Q: What does r2SCAN give for an O atom (bonded to 1 In, 1 Ga and 1 Zn; 3.54 Å from the defect) at interstitial H (charge -1; as a hydroxyl; nearest metals Zn at 2.4 Å, In at 2.7 Å, Zn at 2.8 Å, In at 2.9 Å and In at 2.9 Å) in amorphous InGaZnO₄ with a low mass density of 5.24 g cm⁻³ (remark: such values missed their lab check; a learned potential made the glass; it may ionize in a larger cell; metals trap two of the electrons, and in HSE06 such forms are almost never as stable as charge +1)?
A: The ¹⁷O NMR quadrupolar coupling parameter C_Q is 5.38 MHz and the ηQ is 0.87.